DFT results

Calculations on a surface Al atom (bonded to 5 O, and to F of the adsorbate; 1.3 Å below the adsorbate-free surface's top heavy atom; one of 2 alike) beside reacted SnF4 (split into F3HOSn (with OH from the slab, on O) and F (on Al)) on hydroxylated α-Al2O3(0001) (15.3 bridging OH/nm²) (areal coverage of 0.73 per square nanometer) with PBEsol ΔSCF on r2SCAN+rVV10 geometries (remark: its lab check passed, but had no case like this; other products may be lower) yield a ΔEB(Al 2p3/2) relative to the substrate line of 0.42 eV.